Simulation summary

AuCrO₄ (P1̄) / r2SCAN+U / calculated band-gap energy: 0.82 eV
quadruple perovskite SrCu₃Sn₄O₁₂(100) surface / r2SCAN / γ_surf: 2.50 J m⁻²
BaCaSn₂O₆ (P4/mmm) / r2SCAN / D_calc: 6.27 g cm⁻³ / decomposition energy (negative if stable): 88 meV per atom / energy of cohesion: 5.13 eV/atom
MgBeTe₂ (Pna2₁) / r2SCAN / magnetic moment: 0.00 Bohr magnetons per atom
Fe₃NiP₂ (P6̄2m) / r2SCAN / incompressibility: 179 GPa
SrCu3Ga2 (Cmmm) / r2SCAN / cell volume per atom: 16.8 Å^3/atom
TiGeO₃ (R3̄), V_O defect / the study of a defect (r2SCAN+rVV10, against HSE06's band edges) / defect formation energy at mid-gap under the most favorable growth conditions: 2.35 eV
Zr5Rh (Cmcm) / r2SCAN / magnetic moment: 0.00 Bohr magnetons per atom
C11b FeAl₂ / r2SCAN / magnetic moment: 0.00 Bohr magnetons per atom
PrMn₂Si₂ (I4/mmm) / r2SCAN (remark: 4f moments left out) / magnetic moment: 0.00 Bohr magnetons per atom
Zn₃MoN₄ (Pmn2₁) / HSE06 / calculated band-gap energy: 3.29 eV
MnAlB₄ (P6/mmm), spin-unpolarized / r2SCAN / cell volume per atom: 7.9 Å^3/atom
rock-salt ThC (Fm3̄m), spin-unpolarized / r2SCAN / incompressibility: 139 GPa; vs experimental value: ThC (Fm-3m): bulk modulus 109 GPa
HfTiRu₂ (Fm3̄m) / r2SCAN / incompressibility: 217 GPa
ScAl2F9 (P-3m1), (10-10) surface / r2SCAN / γ_surf: 0.82 J m⁻²
γ-LiAlO₂ / HSE06 / calculated E_g^dir: 6.55 eV